Computed values

Cu (Fm-3m), Mg-Cl pair (Mg on Cu's site and Cl on Cu's site), 108-site supercell, 3.57 Å apart, on lattice sites 3.57 Å apart, sharing 4 host neighbours by DFT-r2SCAN → d_min(Cl-Cu) 2.61 Å, distance of the chlorine atom from its nominal lattice position 0.03 Å